{"compound": "Zn4Al3GaAs4O4", "space_group": "P1", "method": "DFT-r2SCAN", "formation energy [eV per atom]": -1.08}
{"compound": "TaNi5", "space_group": "C2/m", "method": "DFT-PBEsol", "formation energy [eV per atom]": -0.25}
{"compound": "Zn2SnSeS3", "space_group": "Cm", "method": "DFT-PBEsol", "formation energy [eV per atom]": -0.58}
{"compound": "Ge4S3Se", "space_group": "I4/mmm", "method": "PET-MAD-S 1.6 (machine-learned potential)", "formation energy [eV per atom]": -0.16}
{"compound": "Ba2Sr2Cu", "space_group": "P4/mmm", "method": "PET-OMat-S (machine-learned potential)", "formation energy [eV per atom]": 0.00}
{"compound": "Al4GeAs2Se", "space_group": "I-42m", "method": "DFT-PBEsol", "formation energy [eV per atom]": -0.38}
{"compound": "Y2AsO2", "space_group": "I4/mmm", "method": "DFT-r2SCAN", "formation energy [eV per atom]": -2.97}
{"compound": "NbSi3C4", "space_group": "P3m1", "method": "optB88-vdW", "remark": "doubtful: it includes the strain energy of another functional's geometry", "formation energy [eV per atom]": -0.09}
{"compound": "LuTi2Al4", "space_group": "I4/mmm", "method": "DFT-HSE06", "formation energy [eV per atom]": -0.46}
{"compound": "CoCu2In", "space_group": "P4/mmm", "method": "DFT-HSE06", "remark": "doubtful: it includes the strain energy of another functional's geometry", "formation energy [eV per atom]": 0.28}
{"compound": "WRuCoNi", "space_group": "Pmmm", "method": "PET-OMat-S (machine-learned potential)", "formation energy [eV per atom]": -0.03}
{"compound": "HfAgCu", "space_group": "P4/nmm", "method": "DFT-HSE06", "formation energy [eV per atom]": -0.01}
{"compound": "Ti2V3C4", "space_group": "C2/m", "method": "PET-OMAD-S (machine-learned potential)", "formation energy [eV per atom]": -0.73}
{"compound": "CaGe2AsP", "space_group": "P2/m", "method": "DFT-HSE06", "remark": "doubtful: it includes the strain energy of another functional's geometry", "formation energy [eV per atom]": -0.42}
{"compound": "SrCaZn2Si2", "space_group": "P-3m1", "method": "DFT-r2SCAN", "formation energy [eV per atom]": -0.52}
{"compound": "ZnIn4N4S", "space_group": "R3m", "method": "DFT-PBEsol", "formation energy [eV per atom]": -0.13}
{"compound": "LaMnSi3", "space_group": "I4mm", "method": "DFT-PBEsol", "formation energy [eV per atom]": -0.55}
{"compound": "InScSeTe2", "space_group": "R-3m", "method": "optB88-vdW", "remark": "doubtful: it includes the strain energy of another functional's geometry", "formation energy [eV per atom]": -0.84}
{"compound": "Hf2RhAu3", "space_group": "P4mm", "method": "RPA@r2SCAN", "formation energy [eV per atom]": -0.66}
{"compound": "YTeBr", "space_group": "P4/nmm", "method": "PET-OMat-S+D3(BJ) (machine-learned potential)", "formation energy [eV per atom]": -1.69}
{"compound": "Ge4As7N", "space_group": "R3", "method": "PET-OMat-S (machine-learned potential)", "formation energy [eV per atom]": 0.22}
{"compound": "LuTaO4", "space_group": "I-4m2", "method": "DFT-PBEsol", "formation energy [eV per atom]": -3.23}
{"compound": "GaInAsN", "space_group": "P3m1", "method": "DFT (LDA)", "formation energy [eV per atom]": -0.02}
{"compound": "SrPd4In", "space_group": "F-43m", "method": "rSCAN", "formation energy [eV per atom]": -0.52}
{"compound": "Ti6In2O", "space_group": "Fm-3m", "method": "DFT (LDA)", "formation energy [eV per atom]": -0.89}
{"compound": "CoNbO3", "space_group": "R-3", "method": "DFT-r2SCAN", "remark": "not the ground state", "formation energy [eV per atom]": -2.11}
{"compound": "LiZrPdAl", "space_group": "F-43m", "method": "DFT-PBEsol", "formation energy [eV per atom]": -0.65}
{"compound": "TaCo3S4", "space_group": "P-43m", "method": "DFT-r2SCAN", "remark": "not the ground state", "formation energy [eV per atom]": -0.60}
{"compound": "In4BNP4", "space_group": "Cm", "method": "r2SCAN+SOC", "remark": "doubtful: it includes the strain energy of another functional's geometry", "formation energy [eV per atom]": -0.15}
{"compound": "CaMgS2O8", "space_group": "P-3m1", "method": "DFT (LDA)", "formation energy [eV per atom]": -2.48}
{"compound": "Mg2NiPd", "space_group": "Fm-3m", "method": "DFT-r2SCAN", "formation energy [eV per atom]": -0.38}
{"compound": "Ca4Ru", "space_group": "Pm-3m", "method": "DFT-r2SCAN", "formation energy [eV per atom]": 0.16}